According to optB88-vdW on rev-vdW-DF2 geometries, an ordered monolayer of the alcohol C4H10O (R-OH → RO* + H*, R = butyl, H* on a surface anion) on bare ZnO(10$\bar{1}$0) in the wurtzite structure (grafting density 2.98 molecules/nm², 1 per simulation cell) (remark: this kind of calculation missed its lab check; such changes were mostly too negative) has a work function shift relative to the uncoated surface, from the vacuum potential step in the absence of band bending of -0.47 eV.
At the rev-vdW-DF2 level, an ordered monolayer of the thiol C8H18S (R-SH → RS* + ½ H2, R = octyl) on clean NiAl(110) surface (grafting density 4.33 molecules/nm², 1 per simulation cell) (remark: this kind of calculation missed its lab check; such changes were mostly too negative) shows a work function shift relative to the uncoated surface of -1.30 eV.
At the optB88-vdW on rev-vdW-DF2 geometries level, an ordered monolayer of the phosphonic acid C11H26NO3P (R-PO(OH)2 → RPO3H* + ½ H2, R = 11-aminoundecyl) on pristine Ag(111) (grafting density 3.97 molecules/nm², 2 per simulation cell) (remark: this kind of calculation missed its lab check; such changes were mostly too negative; noisy by about 0.05 eV) shows a work function shift relative to the uncoated surface of -1.05 eV.
According to rev-vdW-DF2, an ordered monolayer of the carboxylic acid C3H6O2 (R-COOH → RCOO* + ½ H2, R = ethyl) on clean RuAl(110) surface (grafting density 3.99 molecules/nm², 1 per simulation cell) (remark: this kind of calculation missed its lab check; r2SCAN+rVV10's magnetism here may be an artefact; such changes were mostly too negative) has a work function shift relative to the uncoated surface of -1.20 eV.
At the optB88-vdW on rev-vdW-DF2 geometries level, an ordered monolayer of the phosphonic acid C12H27O3P (R-PO(OH)2 → RPO3* + H2, R = dodecyl) on pristine Rh(111) (grafting density 4.02 molecules/nm², 1 per simulation cell) (remark: this kind of calculation missed its lab check; such changes were mostly too negative; noisy by about 0.05 eV) shows a work function shift relative to the uncoated surface of -1.06 eV.
At the r²SCAN+rVV10 on rev-vdW-DF2 geometries level, an ordered monolayer of the carboxylic acid C9H18O2 (R-COOH → RCOO* + H*, R = octyl, H* on a surface anion) on clean rutile GeO$_2$ (110) surface (grafting density 3.74 molecules/nm², 2 per simulation cell) (remark: this kind of calculation missed its lab check; sensitive to the slab's thickness; such changes were mostly too negative) shows a work function shift relative to the uncoated surface, from the vacuum potential step in the absence of band bending of -2.57 eV.
At the optB88-vdW on rev-vdW-DF2 geometries level, an ordered monolayer of the carboxylic acid C12H25NO2 (R-COOH → RCOO* + H*, R = 11-aminoundecyl, H* on a surface anion) on clean AlN(10$\bar{1}$0) surface (grafting density 3.24 molecules/nm², 1 per simulation cell) (remark: this kind of calculation missed its lab check; such changes were mostly too negative) shows a work function shift relative to the uncoated surface, from the vacuum potential step in the absence of band bending of -2.24 eV.
At the rev-vdW-DF2 level, an ordered monolayer of the thiol C10H5F17S (R-SH → RS* + ½ H2, R = 1H,1H,2H,2H-perfluorodecyl) on bare θ-TaN(0001), ending in Ta (grafting density 3.84 molecules/nm², 2 per simulation cell) (remark: this kind of calculation missed its lab check; such changes were mostly too negative) shows a work function shift relative to the uncoated surface of -0.18 eV.
According to rev-vdW-DF2, an ordered monolayer of the phosphonic acid C2H7O3P (R-PO(OH)2 → RPO3H* + ½ H2, R = ethyl) on pristine Al(111) (grafting density 4.15 molecules/nm², 2 per simulation cell) (remark: this kind of calculation missed its lab check; such changes were mostly too negative; a thicker slab binds a little more weakly) has a work function shift relative to the uncoated surface of -1.85 eV.
According to optB88-vdW on rev-vdW-DF2 geometries, an ordered monolayer of the silanetriol C11H26O4Si (O-H* + R-Si(OH)3 → O-Si(OH)2R* + H2O, R = 11-hydroxyundecyl) on fully OH-capped 4H-SiC(0001) surface, one OH per topmost Si (grafting density 4.07 molecules/nm², 1 per simulation cell) (remark: this kind of calculation missed its lab check; on the hexagonally stacked one of this polytype's two terraces; such changes were mostly too negative; the silanes aren't cross-linked; the uncoated slab has two close forms, which differ in work function) has a work function shift relative to the uncoated surface, from the vacuum potential step in the absence of band bending of 0.71 eV.
At the r²SCAN+rVV10 on rev-vdW-DF2 geometries level, an ordered monolayer of the thiol C10H5F17S (R-SH → RS* + H*, R = 1H,1H,2H,2H-perfluorodecyl, H* on a surface anion) on clean rutile TiO$_2$ (110) surface (grafting density 2.09 molecules/nm², 2 per simulation cell) (remark: this kind of calculation missed its lab check; sensitive to the slab's thickness; such changes were mostly too negative) shows a work function shift relative to the uncoated surface, from the vacuum potential step in the absence of band bending of -0.04 eV.
At the BEEF-vdW on rev-vdW-DF2 geometries level, an ordered monolayer of the phosphonic acid C11H23O3P (R-PO(OH)2 → RPO3H* + ½ H2, R = undec-10-enyl) on bare Ta(110) (5.21 molecules per nm², 2 per cell) (remark: this kind of calculation missed its lab check; such changes were mostly too negative) shows a work function shift relative to the uncoated surface of -2.27 eV.
According to rev-vdW-DF2, an ordered monolayer of the thiol C6HF5S (R-SH → RS* + H*, R = pentafluorophenyl, H* on a surface anion) on bare m-ZrO$_2$($\bar{1}$11) surface (grafting density 2.25 molecules/nm², 1 per simulation cell) (remark: this kind of calculation missed its lab check; such changes were mostly too negative) has a work function shift relative to the uncoated surface, from the vacuum potential step in the absence of band bending of 0.24 eV.
At the optB88-vdW on rev-vdW-DF2 geometries level, an ordered monolayer of the alcohol C8H18O (R-OH → RO* + H*, R = octyl, H* on a surface anion) on clean RuO$_2$(110) surface (grafting density 5.1 molecules/nm², 2 per simulation cell) (remark: this kind of calculation missed its lab check; r2SCAN+rVV10's magnetism here may be an artefact; such changes were mostly too negative; noisy by about 0.05 eV; protons moved, so the layer isn't quite the equation's product; without spin, though the layer may be magnetic) shows a work function shift relative to the uncoated surface of -1.37 eV.
According to optB88-vdW on rev-vdW-DF2 geometries, an ordered monolayer of the amine C8H19N (R-NH2 → RNH2*, R = octyl) on bare WC(0001), ending in W (grafting density 3.9 molecules/nm², 2 per simulation cell) (remark: this kind of calculation missed its lab check; such changes were mostly too negative; noisy by about 0.05 eV) has a work function shift relative to the uncoated surface of -2.55 eV.
At the rev-vdW-DF2 level, an ordered monolayer of the thiol C10H5F17S (R-SH → RS* + ½ H2, R = 1H,1H,2H,2H-perfluorodecyl) on clean TiC(100) surface (grafting density 3.06 molecules/nm², 2 per simulation cell) (remark: this kind of calculation missed its lab check; such changes were mostly too negative) shows a work function shift relative to the uncoated surface of -0.15 eV.